Computed values

With PBEsol, we obtain for HfZn6O8 (Fm-3m) a heat of formation of -1.72 eV per atom.
Calculations on ordered Sr0.5Ca0.5Cd2Se3 (C2) with PBEsol yield a heat of formation of -0.98 eV per atom.
With PBEsol, we obtain for PtTi2ScN (I4/mcm) a heat of formation of -1.38 eV per atom.
Calculations on SnAg4Sb (P4/mmm) with LDA yield a heat of formation of 0.08 eV per atom.
With PET-OMat-S (machine-learned potential), we obtain for PtTi6As2 (P-62m) a heat of formation of -0.74 eV per atom.
With r²SCAN, we obtain for NiZnMg2 (P4/mmm) a heat of formation of -0.07 eV per atom.
With HSE06, we obtain for Mo2W (Cmme) (remark: doubtful: it includes the strain energy of another functional's geometry) a heat of formation of 0.00 eV per atom.
With r²SCAN, we obtain for LaKO2 (P63/mmc) a heat of formation of -2.86 eV per atom.